formula & symmetry & case & method & remark & result \\
\hline
c-BP & - & +3% shear deformation between [001] and [110] & PBEsol & - & E(ε) − E(0) 6.100 meV atom⁻¹; shearing stress (τ) 5.644 GPa \\
tetragonal Fr2AsCl5 & I4mm & biaxially strained by -0.75% in the (001) plane & PBEsol & - & E(ε) − E(0) 0.154 meV atom⁻¹; direction-averaged in-plane stress σ_ip (positive for tension) -0.106 GPa \\
TaPtAl & F-43m & -1.2% uniaxial strain along [110] & r2SCAN & - & E(ε) − E(0) 1.970 meV atom⁻¹; uniaxial normal stress (compression negative) -2.841 GPa \\
tetragonal copper manganese arsenide (CuMnAs) & P4/nmm & biaxially strained by -3% in the (001) plane, cell otherwise fixed & CHGNet 0.3.0 (machine-learned potential) & not the ground state & E(ε) − E(0) 10.51 meV atom⁻¹; direction-averaged in-plane stress σ_ip (positive for tension) -2.771 GPa \\
AgPS & Pnma & +1.2% biaxial strain in the (001) plane & r2SCAN & - & E(ε) − E(0) 1.516 meV atom⁻¹; direction-averaged in-plane stress σ_ip (positive for tension) 0.954 GPa \\
chalcopyrite CuGaTe2 & I-42d & +3% uniaxial strain along [110] & MACE-MPA-0+D3(BJ) (machine-learned potential) & - & E(ε) − E(0) 4.736 meV atom⁻¹; uniaxial normal stress (compression negative) 1.847 GPa \\
monoclinic lanthanum aluminum telluride (LaAlTe2) & Pm & uniaxial strain ε = -2.4% along [001] & PBEsol & - & E(ε) − E(0) 5.201 meV atom⁻¹; uniaxial normal stress (compression negative) -2.510 GPa \\
CdI2-type SiS2 & - & uniaxial strain ε = +1.5% along [11-20] & rev-vdW-DF2 & - & E(ε) − E(0) 2.292 meV atom⁻¹; uniaxial normal stress (compression negative) 2.627 GPa \\
rhombohedral ordered MoS0.5SeTe0.5 & R3m & biaxially strained by +1.2% in the (0001) plane & MACE-MPA-0+D3(BJ) (machine-learned potential) & - & E(ε) − E(0) 3.237 meV atom⁻¹; direction-averaged in-plane stress σ_ip (positive for tension) 2.117 GPa \\
Ag2ZnSiS4 & Pc & -3% uniaxial strain along [001] & r2SCAN & - & E(ε) − E(0) 3.038 meV atom⁻¹; uniaxial normal stress (compression negative) -1.498 GPa \\
rhombohedral CsAcSeTe & R3m & -2.4% uniaxial deformation along [0001], cell otherwise fixed & PET-OMat-S (machine-learned potential) & - & E(ε) − E(0) 3.047 meV atom⁻¹; uniaxial normal stress (compression negative) -0.973 GPa \\
2H-ZnS & - & +2.4% uniaxial deformation along [11-20], cell otherwise fixed & MS-PBEl & - & E(ε) − E(0) 5.592 meV atom⁻¹; uniaxial normal stress (compression negative) 2.267 GPa \\
tetragonal In3BN2P2 & P-4m2 & biaxially strained by +1.5% in the (001) plane, cell otherwise fixed & HISS+SOC & - & E(ε) − E(0) 6.325 meV atom⁻¹; direction-averaged in-plane stress σ_ip (positive for tension) 4.003 GPa \\
BeZn2STe2 & P63mc & -1.5% biaxial strain in the (11-20) plane & PBEsol & - & E(ε) − E(0) 3.964 meV atom⁻¹; direction-averaged in-plane stress σ_ip (positive for tension) -1.844 GPa \\
InGa7Se6S2 & P3m1 & +2% uniaxial strain along [11-20] & MACE-MPA-0+D3(BJ) (machine-learned potential) & - & E(ε) − E(0) 2.138 meV atom⁻¹; uniaxial normal stress (compression negative) 1.375 GPa \\
zinc-blende CdTe & - & biaxially strained by -2% in the (110) plane & r2SCAN & - & E(ε) − E(0) 5.681 meV atom⁻¹; direction-averaged in-plane stress σ_ip (positive for tension) -1.290 GPa \\